In2WO6(001) (P42/mnm, tetragonal), 9.6-Å-thick slab by r2SCAN → surface energy 1.36 J/m²
W2MoN3(11-20) (P-6m2, hexagonal), 4.3-Å-thick slab by SevenNet-l3i5 (machine-learned potential) → surface energy 1.63 J/m²
ordered Cd0.5Zn0.5Te(110) (I-42d, tetragonal), 8.9-Å-thick slab by PET-OMat-S (machine-learned potential) → surface energy 0.21 J/m²
ordered Hf0.5Ti0.5GeSi(110) (F222, orthorhombic), 6.5-Å-thick slab by PET-OMat-S (machine-learned potential) → surface energy 1.43 J/m²
In3NAs2(11-20) (P3m1, trigonal), 6.0-Å-thick slab by PET-OMat-S (machine-learned potential) → surface energy 0.38 J/m²
chalcopyrite AgInS2(110) (I-42d, tetragonal), 6.3-Å-thick slab by r2SCAN (remark: doubtful: it includes the strain energy of another functional's geometry) → surface energy 0.45 J/m²
Ge2N2O(010) (Cmc21, orthorhombic), 8.8-Å-thick slab by MACE-MPA-0 (machine-learned potential) → surface energy 1.44 J/m²
beta-Ga2O3 (C2/m), (001) surface, 16.8 Å film by LDA → surface energy 1.46 J/m²
LiBi (P4/mmm), (110) surface, 18.8 Å film by PBEsol (remark: doubtful) → surface energy 0.46 J/m²
TiO2(B), (100) surface, 17.3-Å-thick slab by revPBE (remark: doubtful: it includes the strain energy of another functional's geometry) → surface energy 0.59 J/m² [measured: TiO2 (rutile, P42/mnm): mean surface energy = 2.2 J/m² (surface enthalpy)]
NbMo2(10-10) (P-3m1, trigonal), 7.7-Å-thick slab by PBEsol → surface energy 3.20 J/m²
Na2MnCl4 (Pbam), (010) surface, 12.0 Å film by SevenNet-0 (machine-learned potential) → surface energy 0.24 J/m²